{"formula": "Ce1 Fr2 I6 Na1", "sg": "Fm-3m", "xc": "r2SCAN+U", "electron density-of-states effective mass [m_e]": 15, "conduction-band effective DOS at room temperature [cm^-3]": 1.4e+21, "energy difference from the first conduction band to the next with the same spin [eV]": 0.00, "ΔE from CBM to opposite-spin CBM [eV]": 0.91, "mdh* [m_e]": 19, "valence-band effective DOS at room temperature [cm^-3]": 2e+21}
{"formula": "Li6NBrCl2", "sg": "C2/m", "xc": "r2SCAN", "electron density-of-states effective mass [m_e]": 0.44, "conduction-band effective DOS at room temperature [cm^-3]": 7.3e+18, "ΔE to next CB [eV]": 0.38, "hole effective mass [m_e]": 6.0, "mdh* [m_e]": 14, "valence-band effective DOS at room temperature [cm^-3]": 1.3e+21}
{"formula": "CdCrF6", "sg": "R-3", "xc": "r2SCAN+U", "electron density-of-states effective mass [m_e]": 8.2, "conduction-band effective DOS at room temperature [cm^-3]": 5.9e+20, "energy difference from the first conduction band to the next with the same spin [eV]": 2.61, "ΔE from CBM to opposite-spin CBM [eV]": 1.54, "hole effective mass [m_e]": 8.6, "mdh* [m_e]": 12}
{"formula": "Cd1 Cl6 Rb1 Rh1", "sg": "P312", "xc": "r2SCAN+rVV10", "electron density-of-states effective mass [m_e]": 13, "conduction-band effective DOS at room temperature [cm^-3]": 1.1e+21, "ΔE to next CB [eV]": 0.01, "hole effective mass [m_e]": 7.9, "mdh* [m_e]": 13, "valence-band effective DOS at room temperature [cm^-3]": 1.2e+21}